As1 Fe2 P1 Sr1 (I4mm) by MS-B86bl -> D(E) averaged from about 0.4 eV below to about 0.4 eV above EF 0.638 states/eV per atom
CdSnAsSb (Cc) by DFT-PBEsol -> formation energy per atom -0.03 eV atom⁻¹
SiTe2, neutral Si vacancy in a sheet, 24-atom cell by DFT-PBEsol (remark: doubtful: it relaxed to a cell whose proportions differ from the given one's by over 8%) -> ionisation energy 4.75 eV
La1 Pd1 Pt2 Si2 (C2/m), gold dopant on a platinum site (AuPt), substituted fraction x = 1/8 by DFT-r2SCAN -> substitution energy 1.41 eV
Cd2 Hg1 S5 Zn2 (Cm) by DFT-HSE06 -> density ρ 5.123 g/cm3, ⟨dNN⟩ 2.410 Å, lattice parameter along the a axis 13.41 Å, unit-cell edge length b 4.017 Å, c-axis lattice parameter 9.894 Å, interaxial angle β in the conventional cell 119.4 degrees
As1 Mn1 Se4 (C2/m) by DFT (LDA) -> D(E) averaged from about 0.2 eV below to about 0.2 eV above EF 0.380 states/eV per atom, spin polarisation near the Fermi level 20.50 %, maximum site-projected spin moment 2.663 Bohr magnetons
Ag9Cu3Sn4 (Pm), neutral H interstitial, 32-atom cell by DFT-HSE06 (remark: doubtful: the k-mesh, or the interpolation on it, may be too coarse) -> D(E) averaged from about 0.4 eV below to about 0.4 eV above EF 0.238 states/eV per atom
Au3AgZn4 (R-3m), neutral Au vacancy (14-fold site), 32-atom cell by HSEsol -> D(E) averaged from about 0.4 eV below to about 0.4 eV above EF 0.219 states/eV per atom
Ga1 Mg2 Mn1 N4 (Pmn2_1), (010) surface plane, 11.4 Å thick film by MS1 -> maximum site-projected spin moment 1.705 Bohr magnetons
B1 P2 Ti6 (P-62m), (10-10) surface plane, 5.6 Å thick film by DFT-HSE06 -> D(E) averaged from about 0.2 eV below to about 0.2 eV above EF 0.627 states/eV per atom
Al2 Se1 Si1 (I-42d), (110) surface plane, 10.1 Å thick film by DFT-r2SCAN -> calculated bandgap energy 0.81 eV
O8 Ru3 Sr2 (C2/m), neutral ruthenium vacancy (VRu) (site 1 of 2), 26-atom simulation cell by DFT-PBEsol -> D(E) averaged from about 0.4 eV below to about 0.4 eV above EF 0.564 states/eV per atom, spin polarisation near the Fermi level 25.72 %, net spin magnetization integrated over the cell 3.986 Bohr magnetons, maximum site-projected spin moment 0.431 Bohr magnetons
Cu1 Ir1 Sr1 Zn1 (R3m), (11-20) surface plane, 6.4 Å thick film by r2SCAN+SOC -> workfunction 3.53 eV
Ti3C2Si MAX phase, beryllium dopant on a silicon site (BeSi), substituted fraction x = 1/8 by DFT-PBEsol -> D(E) averaged from about 0.4 eV below to about 0.4 eV above EF 0.297 states/eV per atom
CaMnFeGe2 (I-4m2) by DFT-HSE06 -> D(E) averaged from about 0.2 eV below to about 0.2 eV above EF 0.275 states/eV per atom, spin polarisation near the Fermi level 22.12 %, maximum site-projected spin moment 3.692 Bohr magnetons
Pd8AuSn2 (Immm), (001) surface, 12.0 Å film by PET-OMat-S (machine-learned potential) -> specific surface energy 1.33 J m-2
V2Pd5 (C2/c), (001) surface, 10.5 Å film by DFT-r2SCAN -> D(E) averaged from about 0.2 eV below to about 0.2 eV above EF 0.788 states/eV per atom, spin polarisation near the Fermi level 36.71 %, maximum site-projected spin moment 2.071 Bohr magnetons
Al1 Rb1 S2 (Ama2), (110) surface plane, 7.8 Å thick film by DFT-HSE06 -> calculated bandgap energy 3.55 eV
Sr2HfPbO6 (P21/c) by DFT-HSE06 -> calculated Eg (direct) 4.327 eV
ordered In0.5Ga0.5Se (P3m1), 2D sheet, 2 layers thick by rev-vdW-DF2 -> CBM depth below vacuum 4.95 eV
Fe2 Nb1 Ti3 (P4/mmm), (110) surface plane, 8.3 Å thick film by MGGAC -> D(E) averaged from about 0.2 eV below to about 0.2 eV above EF 0.882 states/eV per atom
Ag3 Ge1 Si2 Y3 (P31m), arsenic dopant on a silicon site (AsSi), substituted fraction x = 1/6 by DFT-HSE06 (remark: doubtful: it includes the strain energy of another functional's geometry) -> substitution energy -0.95 eV
La1 Mg8 Sb6 (R-3), (11-20) surface plane, 8.1 Å thick film by DFT (LDA) -> D(E) averaged from about 0.2 eV below to about 0.2 eV above EF 0.295 states/eV per atom
bismuth orthotantalate (BiTaO4) (P-1), nickel dopant on a bismuth site (NiBi) (site 2 of 2), doped with 25% nickel by r2SCAN+rVV10 -> net spin magnetization integrated over the cell 1 Bohr magnetons, maximum site-projected spin moment 0.790 Bohr magnetons